Calculated properties

formula	space group	system	theory	remark	calculated band gap [eV]	measured
monoclinic InAl₅N₆	Cm, #8	-	optB86b-vdW	-	2.54	-
orthorhombic Ga₂Al₃P₂As₃	Imm2, #44	-	HSEsol	-	2.01	-
theta-Al₂O₃	-	-	DFT-PBE	-	4.38	band gap 7.4 eV (θ)
rhombohedral Mg₂SnSiO₆	R3, #146	-	GW (G0W0@PBE)	-	5.74	-
trigonal PbZnSSe(11-20) surface	P3m1, #156	film 5.9 angstroms in thickness	DFT-HSE06	doubtful: the cells may differ in a second way, such as a distortion that only some of them made, so their differences needn't come from the stated change	2.37	-
L10 NiZn	P4/mmm	(110) surface, 11.5 Å film	DFT (LDA)	-	0.00	-
trigonal LiNbO₃	-	-	HSE06@PBE	-	5.46	optical gap 3.7 eV (single crystal)
orthorhombic GaCl₂	Pnna, #52	-	DFT-PBE	-	3.51	-